Calculated properties

[DFT-PBE] TlCsF₃ [Fm3̄m, cubic]: computed minimum vertical band gap = 2.247 eV